Simulation summary

SnGaAlO$_{5}$ in P2/m
functional: PBE0@PBE
computed energy band gap: 4.5 eV

SrFBr in P4/nmm, at the lattice parameters of SrFCl
functional: LDA (VWN)
computed energy band gap: 4.7 eV